Calculated properties

With MACE-MPA-0 (machine-learned potential), we obtain for FeRh₂Ge [#139] a shear modulus (Hill average) of 69.58 GPa, a Young's modulus (Hill average) of 187.6 GPa, an elastic constant C11 of 255.0 GPa, an elastic constant C12 of 159.3 GPa, an elastic constant C13 of 187.1 GPa and an elastic constant C33 of 284.5 GPa.

Calculations on a zinc substitutional on indium (Zn_{In}) in In₂Al₂AsSb₃ [#5] (1 in 8) with r2SCAN meta-GGA yield a theoretical widest gap near the Fermi level of 0.847 eV and a theoretical gap between filled and empty levels of 0.000 eV.

Calculations on Hg substituting for Ag (site 2 of 3) in Ni2AgIn [P-6m2] (1 in 9) with MACE-MPA-0 (machine-learned potential) yield a substitution energy of -0.26 eV.

With DFT-LDA, we obtain for a (10-10) film of Sc3IrGa2Al3 (about 12 Å thick (on the ordered crystal's own axes), with Si for the outermost Ga) a theoretical band gap of 0.00 eV.

Calculations on HfZr7N8O4 [Imm2] with HSE06 hybrid DFT yield a mean distance from Zr to its 5 nearest neighbours of 2.113 Å.

Calculations on a film, in (100) orientation, of Ta₂Al₃ (about 9 Å thick, with Cu for the outermost Al) with HSE06 hybrid DFT yield a density of states within about 0.2 eV of the Fermi level of 0.305 states/eV per atom.

Calculations on Pt substituting for Fe (next to 1 Al and 13 Fe) in Fe8Al [I4/mmm] (1 in 24) with HSE06 hybrid DFT (remark: doubtful: it includes the strain energy of another functional's geometry) yield a substitution energy of -1.24 eV.

With r2SCAN meta-GGA, we obtain for an iron substitutional on tungsten (Fe_{W}) (site 1 of 2) in NbW₃Se₈ [#44] (1 in 6) (remark: doubtful: it includes the strain energy of another functional's geometry) a substitution energy of 1.30 eV.

With SevenNet-0 (machine-learned potential), we obtain for the (10-10) surface of Cs2LiCrBr6 [P-3m1] (12.9 Å film) a surface energy of 0.05 J/m2.

Calculations on a (0001) film of Ir (about 13 Å thick, with Pd for the outermost Ir) with PBEsol+DMFT yield a theoretical band gap of 0.00 eV.

With PET-OMat-S (machine-learned potential), we obtain for V₂Ni₈AlGa [#2] a bulk modulus of 183 GPa.

With DFT (PBEsol), we obtain for IrNi₆CuAg₄ [#44] a mean distance from Ag to its 12 nearest neighbours of 2.640 Å.

With mBEEF, we obtain for the (100) surface of HgZn4S4Se [Imm2] (7.8 Å film) an ionization potential of 6.12 eV.

Calculations on a neutral Al-on-Ru antisite in MnRuNiAl [F-43m] (32-atom cell, from the pure elements) with PET-OMat-S (machine-learned potential) yield a formation energy of 0.56 eV.

With DFT (PBEsol), we obtain for As substituting for Ge in CuTiGe [Pnma] (12.5% As) a density of states within about 0.4 eV of the Fermi level of 0.644 states/eV per atom.

With DFT (PBEsol), we obtain for the (010) surface of CsAuTe2Se [C2/c] (13.2 Å film) an ionization potential of 4.05 eV.